Simulation summary

Calculations on TiPtAl5 in P4/mmm with HSEsol yield an atomic volume of 16.0 A^3/atom.
Calculations on KSrBr3 in Cmcm with r2SCAN yield an atomic volume of 35.5 A^3/atom.